First-principles data

DFT (r2SCAN) run on orthorhombic Rb2TaNbS6 [Imm2, orthorhombic] (remark: doubtful: the cells may differ in a second way, such as a distortion that only some of them made, so their differences needn't come from the stated change) finished: ω_max(Γ) of the simulation cell = 498.7 1/cm
MACE-MPA-0+D3(BJ) (machine-learned potential) run on orthorhombic MgAlGaO4 [Imma, orthorhombic] finished: ω_max(Γ) of the simulation cell = 710.1 1/cm, formation energy referenced to the Fd-3m phases of MgAl2O4 and MgGa2O4 = 8.673 meV per atom
hybrid DFT (HSE06) run on orthorhombic Cd3Zn2S4Te [Imm2, orthorhombic] finished: ω_max(Γ) of the simulation cell = 313.9 1/cm
MACE-MPA-0 (machine-learned potential) run on orthorhombic Ta2VCo [Immm, orthorhombic] finished: ω_max(Γ) of the simulation cell = 194.2 1/cm